DFT results

At the HSE06 on r2SCAN geometries level, an O atom (bonded to 3 Ga; 3.28 Å from the defect) at an O vacancy (charge +2; the missing O was bonded to 3 Ga; nearest metals Ga at 2.0 Å, Ga at 2.2 Å, Ga at 2.4 Å, Zn at 3.1 Å and Ga at 3.1 Å) in amorphous Ga-Zn mixed oxide with a molar Ga-to-Zn ratio of 2:1 (remark: such values missed their lab check; a learned potential made the glass) shows a quadrupole coupling C_Q of ¹⁷O of 4.93 MHz.
According to LAK on r2SCAN geometries, an H atom (of a hydroxyl; nearest O at 0.989 and 1.84 Å; its O has In at 2.23 Å (which has 6 O), In at 2.25 Å (6 O), In at 2.36 Å (6 O)) at interstitial H (charge +1; as a hydroxyl; nearest metals In at 2.6 Å, In at 2.7 Å, In at 2.8 Å, In at 2.9 Å and In at 3.0 Å) in amorphous In-Ga oxide (In:Ga = 3:1) (remark: such values missed their lab check, which had only other elements; a learned potential made the glass; includes a lasting rearrangement of the glass) has a quadrupole coupling C_Q of ²H of 0.220 MHz and a field-gradient asymmetry η of 0.03.
According to ωB97M-V//ωB97X-D3(BJ), the gas-phase dissociation NiCl2(OMe2) → NiCl2 + Me2O (remark: not checked against measurements) has a bond dissociation energy at 0 K of 0.91 eV.
At the PBEsol on rescaled r2SCAN geometries level, interstitial chlorine in NiSi [Pnma] (Cl kicks out one Si and occupies its site, Cl2 partial pressure of 1 bar, neglecting compound formation) (remark: not checked against measurements; the small cell strains the interstitial, raising its energy) shows a log10 of the solubility in Cl atoms per host atom (100 °C) of -66.2, a log10 of the solubility in Cl atoms per host atom (400 °C) of -38.7 and a log10 of the solubility in Cl atoms per host atom (800 °C) of -25.8.
According to B2GP-PLYP-D3(BJ)//ωB97X-D3(BJ), Cl-atom loss on electron ionization of gaseous FeCl(CO)4 (products: Fe(CO)4⁺ + Cl + 2 e⁻) (remark: not checked against measurements; a ground state's spin is unsure) has a thermochemical threshold energy at 0 K of 10.70 eV.
At the harmonic transition-state theory on r2SCAN+rVV10//rev-vdW-DF2 level, the reaction Rh(CH3C(O)CHC(CH2)O)(cod)* → Rh(cod)* + CH3C(O)CHC(CH2)O* on Rh(111) (cod: 1,5-cyclooctadiene) (remark: the same calculation in rev-vdW-DF2 missed its lab check on barriers; the slab's lower magnetic state isn't used) shows a log10 of the forward rate constant in s⁻¹ (200 °C) of 10.0, a log10 of the forward rate constant in s⁻¹ (300 °C) of 10.8, a log10 of the forward rate constant in s⁻¹ (400 °C) of 11.4 and a log10 of the backward rate constant in s⁻¹ (300 °C, per site at unit coverages) of 10.3.
According to rev-vdW-DF2, PH adsorbed on the Co/Si termination of CoSi(100) (remark: some starts fell apart, so it may be short-lived) has a net Bader charge on the adsorbate of -0.59 e, a work function change on adsorption (one adsorbate per 1.17 nm²) of 0.07 eV and a highest harmonic wavenumber of the adsorbate of 1627 cm-1.
At the r2SCAN+rVV10 level, a free-standing (101) film of 8 cation layers cut from polar orthorhombic (Pca21) Hf0.5Zr0.5O2 (polar axis c, Hf and Zr in alternate planes, with 1 × (F⁻ added on the positive face and H⁺ added on the negative face) per 37 Å² cell) (remark: not checked against measurements; sensitive to the arrangement of H) shows a vacuum level at the polarization's positive face minus that at its negative face of 0.84 eV and a change in ionisation energy from the bare film (from the bulk band edge, mean of both faces) of -0.09 eV.
At the ωB97M(2)//PBE0-D3(BJ) level, the gas-phase reaction SbH2(NH2) → SbH2 + NH2 (remark: not checked against measurements) shows a bond dissociation enthalpy at 298 K of 260.2 kJ/mol.
At the PBEsol on HSE06 geometries level, antisite oxygen on the nitrogen sublattice paired with interstitial hydrogen in sinoite (Si2N2O) (charge -1, spin 1/2, about C1 symmetry, nucleus: Si with 1 H at 1.47 Å, 1 O at 1.66 Å, 2 N at 1.80 to 1.81 Å and 1 Si at 2.48 Å, 2.48 Å from the atom with the most spin) (remark: this charge is never the stable one; the isotropic part lacks core polarization) shows an isotropic ²⁹Si hyperfine coupling a of -10.5 MHz and an axial ²⁹Si hyperfine coupling b (A∥ = a + 2b) of -15.1 MHz.
At the HSE06 level, an O vacancy with 2 N in place of 2 O beside it near the interface of amorphous Al2O3 on amorphous InGaZnO4 (0.2 Å deep in a-InGaZnO4, measured from interface 1) (remark: one site in one model; shallow levels aren't counted; includes a wider rearrangement of the stack) shows a stable charge with the Fermi level at the VBM of amorphous InGaZnO4 of 4 e and a stable charge with the Fermi level at the CBM of amorphous InGaZnO4 of 0.00 e.
At the ωB97M(2)//PBE0-D3(BJ) level, the gas-phase reaction [In(OSiMe3)3]2 → 2 In(OSiMe3)3 (remark: not checked against measurements) shows a dissociation enthalpy at 298 K of 259.5 kJ/mol.
At the binary-encounter-Bethe (BEB) theory on Hartree-Fock orbitals with an ωB97M-V threshold level, gaseous NbI2 (name: niobium diiodide) (remark: not checked against measurements; Hartree-Fock's electronic state may differ from DFT's) shows an electron-impact ionization rate coefficient (Maxwellian electrons, kT = 2 eV) of 8.9e-16 m³/s, an electron-impact ionization rate coefficient (Maxwellian electrons, kT = 3 eV) of 6.2e-15 m³/s, an electron-impact ionization rate coefficient (Maxwellian electrons, kT = 5 eV) of 3.4e-14 m³/s and an electron-impact ionization rate coefficient (Maxwellian electrons, kT = 10 eV) of 1.4e-13 m³/s.
At the HSE06 level, germanium on the aluminum site in corundum (Al2O3) (charge state -1) shows a distance from Ge to O (the 3 nearest O) of 2.06 Å, a stretching force constant between Ge and O (the 3 nearest O) of 4.1 eV/Å², a distance from Ge to O (the 4th to 6th nearest O) of 2.29 Å and a stretching force constant between Ge and O (the 4th to 6th nearest O) of 0.8 eV/Å².
At the HSE06 level, substitutional F on the O site in amorphous In-Ga-O (In:Ga = 2:1) (parent site O, CN = 4: Ga 1.90 Å, In 2.14 Å, In 2.20 Å, In 2.43 Å, Fermi level: CBM, references: ½F2, ½O2) (remark: a learned potential made the glass; not checked against measurements; one site in one model; includes a lasting rearrangement of the glass) shows a formation energy (charge -1) of 2.27 eV.
According to r2SCAN-D4/SMD//B3LYP-D4, HCl-mediated In–Sb bond scission in the InSb model cluster InCl2(H2O)-SbH2 in water (1 M pre-complexed etchant, +3 explicit H2O, new metal-ligand bond forms first) (remark: this method missed its lab check; includes the metal's uptake of water; the metal may hold too few waters) has a Gibbs energy of the reactant complex relative to the separated reactants (25 °C) of 8.7 kJ/mol, a Gibbs energy of the first transition state relative to the separated reactants (In-Cl forms, 25 °C) of 27.5 kJ/mol, a Gibbs energy of the first intermediate relative to the separated reactants (with the bond whole and a new group other than water on the metal, 25 °C) of -11.3 kJ/mol, a Gibbs energy of the second transition state relative to the separated reactants (2 H transfers, 25 °C) of 66.9 kJ/mol, a Gibbs energy of the second intermediate relative to the separated reactants (with the bond whole and a new group other than water on the metal, 25 °C) of 25.1 kJ/mol and a Gibbs energy of the product complex relative to the separated reactants (25 °C) of 11.0 kJ/mol.
According to CCSD(T)//ωB97X-D3(BJ), the gas-phase dissociative electron attachment e⁻ + MoOCl → MoO + Cl⁻ (remark: not checked against measurements; some of this molecule's thresholds have a large triples correction) has a thermochemical threshold energy at 0 K of 1.23 eV.
According to LAK on r2SCAN geometries, a Ga atom (neighbours O at 1.85, 1.86, 1.87 and 1.88 Å; nearest metal Ga at 2.73 Å; 3.91 Å from the defect) at an O vacancy (charge +1; the missing O was bonded to 1 In and 2 Ga; nearest metals Ga at 1.5 Å, Ga at 2.5 Å, In at 2.6 Å, In at 3.4 Å and Ga at 3.6 Å) in amorphous In-Ga mixed oxide with a molar In-to-Ga ratio of 1:5 (remark: a learned potential made the glass; this form is never the stable one in HSE06) has a net s spin on the atom (in its PAW sphere) of 0.005 electrons, a net p spin on the atom (in its PAW sphere) of 0.004 electrons and a net d spin on the atom (in its PAW sphere) of 0.001 electrons.
According to r2SCAN+rVV10, cation-anion co-doped m-Hf0.5Zr0.5O2 (P21/c), La on 3.12% of cation sites, F on 1.56% of anion sites (stress-free, Zr16Hf15LaO63F SQS supercell, one configuration) has a monoclinic angle of 98.9 degrees and a volume per cation site of 35.03 Å³.
According to r2SCAN+rVV10, a Br atom (bonded to Zr; one of 4 alike) of intact adsorbed ZrBr4 on α-cristobalite SiO2(101) with 4.9 single silanols per nm² (coverage 0.61 per nm²) has a bond length Br-Zr of 2.54 Å and a height above the adsorbate-free surface's top heavy atom of 0.9 Å.
At the optB88-vdW//rev-vdW-DF2 level, N2H4 on (CH3)3CN-precovered Mo(110) (2.9 (CH3)3CN/nm²) (cell cross-section 1.75 nm^2) (remark: the same calculation in rev-vdW-DF2 missed its lab check on clean surfaces; the clean surface's cell may differ in width) shows a change in adsorption energy from the clean surface (positive if weaker) of 0.74 eV.
According to r2SCAN+rVV10, a free-standing (010) film of 2 cation layers cut from non-polar orthorhombic (Pbcn) HfO2 (indexed on a 4.9 × 5.7 × 5.2 Å cell, bare) (remark: not checked against measurements) has a spacing between cation layers 1 and 2 (counted from the surface, mean of both faces) of 2.706 Å.
At the ωB97M-V//ωB97X-D3(BJ) level, BBr2(SH)⁻(g) → BBr(SH)(g) + Br⁻(g) (remark: not checked against measurements) shows a dissociation energy at 0 K of 1.44 eV.
At the transition-state theory on rev-vdW-DF2//r2SCAN+rVV10 level, the reaction O-H* + SiMe2(NMe2)2 → O-SiMe2(NMe2)* + HNMe2 (SiMe2(NMe2)2 = bis(dimethylamino)dimethylsilane) on TiN(111) terminated by a full O overlayer where the next N plane would sit, with one H per three O (0.93 nm² slab cell, gas phase at 10 Pa) (remark: this method missed its lab check on sticking probabilities; from a constrained structure, not a true saddle; with estimated vibrations) shows a log10 of the net rate per site in s⁻¹, ignoring competing reactions (150 °C) of -7.3, a log10 of the net rate per site in s⁻¹, ignoring competing reactions (250 °C) of -6.3, a log10 of the net rate per site in s⁻¹, ignoring competing reactions (350 °C) of -5.5 and a log10 of the net rate per site in s⁻¹, ignoring competing reactions (450 °C) of -4.9.
At the B2GP-PLYP-D3(BJ)//ωB97X-D3(BJ) level, gaseous Al(NEtMe)2 (name: bis(ethylmethylamido)aluminium) (remark: not checked against measurements) shows a vertical ionization energy of 7.02 eV, an adiabatic ionization energy of 5.68 eV, a vertical electron affinity of 0.64 eV, an adiabatic electron affinity of 1.09 eV and an anion vertical detachment energy of 1.44 eV.
At the HSE06 on r2SCAN+rVV10 geometries level, polar orthorhombic (Pca21) Hf0.5Zr0.5O2 with Yb on 6.25% of the cation sites and compensating vacancies on 1.56% of the O sites (zero stress, single Hf15Zr15Yb2O63 SQS cell, homogeneous polarization switching with polar and spacer layers interchanged) (remark: 4f levels left out) shows a calculated band gap (at the transition state) of 5.27 eV.
At the HSE06 on r2SCAN geometries level, a Ga atom (bonded to 4 O; 3.53 Å from the defect) at interstitial H (charge -1; as a hydroxyl; nearest metals Zn at 2.3 Å, Ga at 2.3 Å, Ga at 2.5 Å, Ga at 3.2 Å and Zn at 3.3 Å) in amorphous Ga-Zn oxide (Ga:Zn = 1:1) (remark: such values missed their lab check; a learned potential made the glass; it may ionize in a larger cell; metals trap two of the electrons, and in HSE06 such forms are almost never as stable as charge +1; includes a lasting rearrangement of the glass) shows a quadrupole coupling C_Q of ⁷¹Ga of -14.6 MHz.
According to ωB97M-V/SMD//B3LYP-D4, the aqueous oxidation of the Si-Si bond of Si(OSiH3)3-SiH3 (a cluster model of silicon under its native oxide) by HO2⁻ (with 3 extra water molecules treated explicitly, 1 mol L⁻¹ etchant, oxidation via a multistep mechanism) (remark: this method missed its lab check) has a Gibbs energy of the reactant complex relative to the separated reactants (25 °C) of 29.0 kJ/mol, a Gibbs energy of the intermediate relative to the separated reactants (adduct, 25 °C) of -1.1 kJ/mol, a Gibbs energy of the second transition state relative to the separated reactants (Si-O forms, Si-Si breaks, O-O breaks and H transfer, 25 °C) of 28.0 kJ/mol and a Gibbs energy of the product complex relative to the separated reactants (25 °C) of -551.9 kJ/mol.
At the RPBE//rev-vdW-DF2 level, dissociation of adsorbed SiC into C and Si adatoms on the Al-terminated Al3Ta(110) surface shows an activation barrier from the adsorbed reactant of 1.29 eV.
At the PBEsol ΔSCF on r2SCAN+rVV10 geometries level, an F atom (bonded to Zn of the surface; accepting 2 H bonds from O) of reacted HF (split into F (on Zn) and H (on O)) on hydroxylated wurtzite ZnO(0001) (5.6 bridging OH/nm²) (areal coverage of 0.92 per square nanometer) (remark: not checked against measurements; the slab has an unscreened polarization field; other products may be lower) shows a core-level F 1s binding-energy shift (relative to F bonded to H in gaseous HF) of -7.36 eV.
At the r2SCAN level, La on Ta's site in amorphous Ta50Si20N30 (mean over sites) (remark: not checked against measurements; a learned potential made the glass; some hops end in hardly any well; only 1 site gave a value; sites were chosen for an easy hop of the host's atom) shows a barrier to hop into a neighbouring Ta vacancy of 1.01 eV and an activation energy of the vacancy hop relative to Ta's own (barrier difference less binding) of -1.97 eV.
According to r2SCAN-D4//ωB97X-D3(BJ), the gas-phase dissociative electron attachment e⁻ + Ru(allyl)2(cod) → Ru(allyl)2⁻ + cod (cod: 1,5-cyclooctadiene) (remark: not checked against measurements) has a thermochemical threshold energy at 0 K of 1.27 eV.